First-principles data

- CaSc2O4 [Pnma]: r²SCAN+rVV10, averaged at 300 K average effective mass of holes 2.20 mₑ